Simulation summary

Q: What does r²SCAN give for Ir (fcc) sigma-7 (321)[-111] symmetric tilt grain boundary with Co solute (solute swapped for an Ir atom 1.4 Å from the plane of the boundary, one per 0.83 nm² of boundary area) (remark: this method missed its lab check)?
A: The segregation energy ΔE$_{seg}$ from a bulk Ir substitutional site (negative if bound) is 0.10 eV.